InZr2SnTe2 (P-4m2) (partner: SrTiO3(001)) was studied in r2SCAN+rVV10 with HSE06's edges, where its Φ<sub>Bn</sub> at the SrTiO<sub>3</sub>(001) interface (r2SCAN+rVV10, HSE06 band edges) equals 1.74 eV and its p-type Schottky barrier height on SrTiO<sub>3</sub>(001) (r2SCAN+rVV10 with HSE06 band edges) equals 1.62 eV.